Crystal, Space group, System, Theory, Remark, Result
magnesium metatitanate, -, "neutral magnesium antisite on the titanium site (MgTi) in a sheet, 30-atom cell", HSE, doubtful, EA 4.73 eV
rhombohedral Bi2LiKO6, "R32, #155", -, MACE-MPA-0+D3(BJ) (machine-learned potential), -, highest phonon frequency at q = 0 for the cell used in the calculation 673.9 cm-1
orthorhombic Ta2VScO8, "Imm2, #44", -, GGA-PBEsol, -, avg. distance from Sc to its 6 NNs 2.083 Å
rhombohedral InSbSe3, "R3m, #160", -, PET-MAD-S 1.6+D3(BJ) (machine-learned potential), -, V/N 25.8 Å³ per atom
wurtzite tin monocarbide(11-20) slab, "P63mc, #186", "3.5 Å film, hydrogen-capped", HSE06@PBE, -, VBM depth below vacuum 6.00 eV
trigonal Pb3C2Ge, "P3m1, #156", -, GGA-PBE, -, unit cell dimension a 3.974 Å; unit cell dimension c 10.27 Å; mass density 8.488 g/cm³; mean NN distance 2.393 Å; min. internuclear distance 2.291 Å
PtS2, P-3m1, "sheet, 1 layer", optB88-vdW, -, EA 4.71 eV
cubic In4CdMgO8, "F-43m, #216", -, GGA-PBEsol, -, m_e* 0.20 m₀
trigonal Mo2Se3Te, "P3m1, #156", "neutral tellurium monovacancy (VTe), 24-atom cell, from the pure elements", PBE+D3(BJ), -, formation enthalpy 2.31 eV
cubic Co4NbTa, "F-43m, #216", "neutral niobium antisite on the tantalum site (NbTa), 24-atom cell", GGA-PBE, -, mean outward relaxation of the nearest neighbours around the defect 0.002 Å; maximum atomic displacement in the host lattice 0.009 Å
rhombohedral NbTaLi2O6, "R3, #146", "neutral lithium antisite on the tantalum site (LiTa), 40-atom cell, from the pure elements", GGA-PBEsol, -, formation enthalpy 12.99 eV
SrAgCoAs2, P4/nmm, "(100) surface, 8.7 Å film", vdW-DF-C09, -, DOS near E_F (about ±0.2 eV) 0.692 states/eV per atom
orthorhombic TiLaGe2, "Cmcm, #63", -, GGA-PBEsol, -, DOS near E_F (about ±0.2 eV) 0.665 states/eV per atom
rhombohedral CdGeBr6, "R3, #146", "2D form, 2 layers", PBE+D3(BJ), -, VBM depth below vacuum 6.91 eV
rhombohedral AgCo(10-10) slab, "R-3m, #166", 5.5 Å film, r²SCAN, -, theoretical electronic band gap 0.00 eV
trigonal SnTiS3Se, "P3m1, #156", "neutral tin self-interstitial (Sn_i), 24-atom cell, from the pure elements", MACE-MPA-0+D3(BJ) (machine-learned potential), "doubtful: the cells may differ in a second way, such as a distortion that only some of them made, so their differences needn't come from the stated change", formation enthalpy -0.17 eV